First-principles data

PBE0-D3(BJ)//ωB97X-D3(BJ) run on gaseous RuI(CO)⁺, triplet, cation of: carbonyliodoruthenium finished: electronic spin-state splitting E_quintet − E_triplet = 0.44 eV
DFT-r2SCAN run on Sb-doped 3C-SiC (F-43m) with 6.25% of the Si sites substituted (3.0×10²¹ cm⁻³), neutral dopants in a periodic supercell, undoped r2SCAN lattice parameters, without SOC (remark: not checked against measurements) finished: Fermi level position above the CBM (pristine host, same electron density, compensating jellium) = 0.963 eV
PBEsol on r2SCAN geometries run on Na_i in amorphous Ta50N32O18, initial guess: largest voids, structure relaxed, mean across sites (remark: the same calculation in r2SCAN missed its lab check; a learned potential made the glass; the glass settled further at some sites; a lower path may be missing; single hops understate the barrier to diffusion) finished: smallest single-jump activation barrier = 2.94 eV, saddle-point solution energy of the lowest-barrier hop vs. bulk Na = 2.09 eV
r2SCAN+rVV10 run on amorphous SiO2 with 4.1×10¹⁴ OH/cm², reaction C4H12NSi* + H2O → C4H13NOSi + H* at a full inhibitor layer of bis(dimethylamino)dimethylsilane (bound by SiMe2(NMe2)2 + H* → SiC4H12N* + C2H7N; 2.1 per nm²), supercell area of 1.45 nm² (remark: this method missed its lab check on layers' densities and losses; one patch of a glass that a learned potential made; the slab has a lower form) finished: activation barrier from the adsorbed state = 1.59 eV, transition-state energy referenced to the reactants at infinite separation = 0.86 eV, E(adsorbed products) − E(separated reactants) = -0.15 eV, E(separated products) − E(separated reactants) = 0.44 eV, reaction energy for desorption of the gaseous product = 0.59 eV
rev-vdW-DF2//r2SCAN+rVV10 run on β-phase ZrF4(100), reaction Zr(CF3COO)3* + F* + CF3COOH(g) → Zr(CF3COO)4* + HF(g) at a top Zr atom (originally bonded to 6 F), cell area 1.54 nm² (remark: not checked against measurements; a state may be metastable) finished: reaction energy of the ligand uptake step = 0.55 eV
optB88-vdW//rev-vdW-DF2 run on surface reaction CH3C(CH)O(ads) + O(ads) → CH3C(C)O(ads) + OH(ads) on Cu(111) (remark: not checked against measurements) finished: surface reaction energy ΔE, each adsorbate in its own cell = 0.29 eV
DFT-HSE06 run on CuAu-ordered GaAlAs2, W incorporated on the Al sublattice, atomically ordered alloy, each species in equilibrium with its pure elemental phase (remark: a hybrid suits this metal reservoir poorly; not checked against measurements) finished: defect formation energy E^f for a mid-gap Fermi level = 3.95 eV, lowest-formation-energy charge state at midgap = 1 e, defect formation energy at the valence band maximum (q = +1) = 3.03 eV, defect formation energy at the valence band maximum (q = 0) = 4.12 eV, defect formation energy at the valence band maximum (q = -1) = 5.81 eV
DFT-r2SCAN run on germanium (space group Fd-3m, No. 227), stretched along [111] with all other stress components relaxed to a constant 2 GPa hydrostatic tension, stress and strain in excess of their hydrostatic values finished: shortest interatomic distance d(Ge–Ge) at the highest stress for pairs that were neighbours before straining = 2.52 angstrom, longest Ge–Ge bond length at peak stress (bonds as defined in the unstrained crystal) = 2.86 angstrom
HSE06 on r2SCAN+rVV10 geometries run on polar orthorhombic (Pca21) ZrO2 with Y on 6.25% of the cation sites and compensating vacancies on 1.56% of the O sites, stress-free, one quasi-random Zr30Y2O63 cell, lowest unconstrained path found for polarization reversal in 32 formula units finished: calculated energy gap (at the transition state) = 5.23 eV
scalar-relativistic r2SCAN run on isolated neutral Tc–Sb diatomic system, pair energy minus the sum of the isolated-atom energies, lowest state found (remark: not checked against measurements) finished: interatomic potential at 0.35 Å = 8532.2 eV, interatomic potential at 0.4 Å = 5862.3 eV, interatomic potential at 0.45 Å = 4214.7 eV, interatomic potential at 0.5 Å = 3131.3 eV, interatomic potential at 0.6 Å = 1797.2 eV, interatomic potential at 0.7 Å = 1034.0 eV
DFT-r2SCAN run on amorphous InGaZnO4, 20 non-hydroxyl O atoms (those within 4 Å of the defect) at an O vacancy holding two H (charge +2; as one H on metal and a hydroxyl; the missing O was bonded to 2 In and 1 Zn; nearest metals In at 2.0 Å, In at 2.3 Å, Zn at 2.7 Å, Ga at 3.4 Å and Ga at 3.6 Å) (remark: not checked against measurements; a learned potential made the glass; the structure isn't a minimum in HSE06; without the cell's charged background, about 0.2 eV higher per unit of positive charge) finished: average O 1s XPS binding-energy shift (initial-state approximation, referenced to the same atoms without the defect) = 0.12 eV
harmonic transition-state theory on RPBE//rev-vdW-DF2 run on SiFI3* -> SiFI2* + I* on RhSi(011) with the MnP structure, Si-terminated, in the b < a < c setting (remark: no saddle, as the path falls straight to the products; the reactant is unbound in this method, so this means little) finished: base-10 logarithm of the forward reaction rate constant in s⁻¹ at 200 °C = 12.5, base-10 logarithm of the forward reaction rate constant in s⁻¹ at 300 °C = 12.5, base-10 logarithm of the forward reaction rate constant in s⁻¹ at 400 °C = 12.6
r2SCAN ΔSCF on r2SCAN+rVV10 geometries run on bare, unpassivated (001) surface of the C54 polymorph of TiSi2, C atom (bonded to H and 2 C, and to Ti of the surface) of intact adsorbed MgCp2, at a coverage of 0.64/nm² (remark: not checked against measurements; the thin slab distorts; the surface is metastable, as it has a lower form; partly dissociated, with a bond stretched by over 18%) finished: core-level C 1s binding-energy shift (relative to C bonded to H, 2 C and Mg in gaseous MgCp2, after adding the adsorbate-free surface's work function) = -2.08 eV, initial-state part of the C 1s shift (relative to C bonded to H, 2 C and Mg in gaseous MgCp2, after adding the adsorbate-free surface's work function) = 0.08 eV, final-state (screening) part of the C 1s shift (relative to C bonded to H, 2 C and Mg in gaseous MgCp2, after adding the adsorbate-free surface's work function) = -2.16 eV
RPBE//r2SCAN+rVV10 run on clean Si(001)-(2×1) surface, reaction Ge2H6(g) → Ge2H5* + H* (dissociative adsorption) at the two atoms of one dimer (bare Si and bare Si), surface supercell of 2.36 nm² (remark: r2SCAN+rVV10 missed its lab check on barriers) finished: activation energy from the adsorbed state = 0.25 eV, apparent barrier referenced to separated reactants = 0.31 eV, backward reaction barrier = 2.14 eV, ΔE‡_overall, largest rise from any state to a subsequent one = 0.31 eV
RPBE//rev-vdW-DF2 run on reaction cyclo[C(CHC)CHCHCHCH]* → CHCHCHC(CH)CHC* on Rh(111) precovered with 3.0 I per nm², A = 1.01 nm² (remark: not checked against measurements) finished: surface reaction energy ΔE, each adsorbate in its own cell = 0.95 eV
transition-state theory on r2SCAN+rVV10 run on SiOCN (amorphous, 11 at% H, model formula Si40O40N18C10H14), reaction Si-O + H2O → Si-OH + H-O of one molecule with one Si-O bond, for a single site chosen for its low-energy product, bond length 1.67 Å, the Si under attack bound to 3 O and 1 C and the departing O to 2 Si at 172° to that bond (remark: not checked against measurements; the glass is a bond-switching model; no tunnelling or back reaction) finished: log₁₀(k_0/s⁻¹) at 900 °C, with the zero-point term absorbed into the prefactor k_0 = 11.1
r2SCAN with HSE06 band edges run on sinoite (disilicon dinitride oxide), Cr at an interstitial site (remark: a lower state may be missing; less sure for a partly filled d or f shell; the host's gap may be too narrow) finished: charge-state transition level (-/+) referenced to the VBM = 5.13 eV, charge-state transition level (-/+) under the CBM = 1.48 eV, charge-state transition level (2-/-) referenced to the VBM = 5.76 eV, charge-state transition level (2-/-) under the CBM = 0.86 eV
PBE0-D3(BJ)//ωB97X-D3(BJ) run on gas-phase reaction e + AlCl2(NH2) → AlCl(NH2) + Cl⁺ + 2e (remark: not checked against measurements) finished: thermochemical threshold at 0 K = 17.93 eV
ωB97X-D3(BJ) run on gaseous WHCl3, name: trichlorohydridotungsten finished: W-H internuclear distance = 1.669 angstrom, r(W-Cl) (center to ligand) = 2.242 angstrom, angle between two W–Cl bonds = 117 degrees, angle Cl-W-H = 100 degrees
ωB97M-V//ωB97X-D3(BJ) run on gas-phase ion-pair formation e⁻ + MeOCH2CH2OMe → CH2OMe⁺ + CH2OMe⁻ (rearranged) + e⁻, parent molecule: 1,2-dimethoxyethane (remark: not checked against measurements) finished: thermochemical threshold at 0 K = 8.63 eV
optB88-vdW//rev-vdW-DF2 run on the reaction SiBrCl2* → SiCl2* + Br* on Si-terminated TiSi(210) (axes b < c < a) (remark: not checked against measurements) finished: surface reaction energy ΔE, each adsorbate in its own cell = -0.12 eV
HSE06 ΔSCF on r2SCAN+rVV10 geometries run on pristine α-Al2O3(0001), C atom (in C3H9Si; bonded to 3 H and Si; one of 3 alike) of the adsorbed product of the step SiMe3(NMe2) → SiMe3* + NMe2*, at a coverage of 0.73/nm² (remark: its lab check passed, but had no case like this; the product may have lower forms) finished: binding energy E_b of the carbon 1s level with respect to the vacuum level of the surface without adsorbates (calibrated to one measured line) = 288.17 eV
rev-vdW-DF2 run on hexagonal ZrP (space group P63/mmc) finished: energy difference E(Fm-3m) − E(this phase) = 0.043 eV atom⁻¹
r2SCAN+rVV10 run on hydroxylated m-ZrO2(-111) slab carrying 4.5 bridging OH per nm², HfCl4 adsorbed on a full inhibitor layer of (dimethylamino)trimethylsilane (bound by SiMe3(NMe2) + H* → SiC3H9* + C2H7N; 3.0 per nm²), supercell area of 1.33 nm² finished: minimum interatomic distance between Hf of the adsorbed molecule and H of the inhibitor layer = 3.10 angstrom, precursor Hf height relative to the top of the undisturbed layer (highest heavy atom) = 2.8 angstrom, total Bader charge of the adsorbed molecule = 0.00 e
DFT-HSE06 run on hafnium zirconate (space group Cmmm, No. 65), Ga incorporated on the Zr sublattice (remark: a further charge may be stable; not checked against measurements) finished: maximum stable charge state = 3 e, q_min (lowest stable charge state) = -1 e
DFT (LDA) run on anatase TiO2 with 1 P for Ti and 1 N for O in 8 formula units, lowest arrangement found, stress-free (remark: the same calculation in r2SCAN+rVV10 missed its lab check; these methods wrongly put other TiO2 phases below rutile) finished: relative energy (rutile = 0) = -53.4 meV per formula unit
HSE06-D3//r2SCAN+rVV10 run on CO on fluorinated cubic bixbyite Y2O3(111) with F_br at 3.1 nm⁻², molecularly adsorbed at 0.52 per nm² (remark: not checked against measurements) finished: adsorption energy, negative when adsorption is favourable = -0.46 eV
HSE06 ΔSCF run on SiO2/Si0.5Ge0.5(001) strained to Si, Si atom (bonded to 3 O at 1.64 Å and 1 Ge at 2.46 Å; 1.4 Å into the amorphous SiO2 from the interface) in a stack (remark: atoms' shifts narrowly missed their lab check; one small model of the interface; the alloy is an ordered stand-in; the frozen core made Si's shifts 12% too large in test molecules; includes this model's interface dipole) finished: E_B − ⟨E_B⟩ for Si 2p (average taken inside the Si0.5Ge0.5) = 3.09 eV
HSE06 on r2SCAN+rVV10 geometries run on an SnS-type monolayer of GeSe, at +2% strain along the zigzag axis with the other axis held, in a form with no polar shift, on the polar form's lattice (remark: not checked against measurements) finished: ΔE vs. the polar structure = 507.01 meV per 4-atom cell
HSE06 on r2SCAN geometries run on β-Ga2O3:Nb (C2/m) with [Nb] = 3.2×10²¹ cm⁻³ (8.33% of the Ga sites), r2SCAN cell dimensions of the dopant-free crystal, periodic neutral dopants on 6-coordinate sites with O ligands, local point group m, spin-orbit effects excluded (remark: not checked against measurements) finished: percentage contribution of niobium to the conduction band minimum (CBM) = 4.6 %, energy of the minority-spin conduction band edge relative to the majority-spin edge = -0.014 eV
r2SCAN-D4//ωB97X-D3(BJ) run on the gas-phase dissociative electron attachment e⁻ + FeMe2 → FeMe + CH3⁻ (remark: not checked against measurements) finished: thermochemical threshold at 0 K = 2.40 eV
RPBE on rescaled r2SCAN geometries run on nickel monoaluminide (space group Pm-3m, No. 221), freestanding 1.82 nm thick membrane with (110) surface orientation, made, slab of 9 atomic layers, ordered O adlayer (8.6 atoms/nm²) on the top surface, 300 K, transport along [1-10] (remark: not checked against measurements) finished: ballistic conductance per unit width at E − E_F = -0.2 eV = 12.7 G₀/nm, ballistic conductance per unit width at E − E_F = -0.1 eV = 13.3 G₀/nm, ballistic conductance per unit width at E − E_F = +0.1 eV = 13.8 G₀/nm, ballistic conductance per unit width at E − E_F = +0.2 eV = 14.0 G₀/nm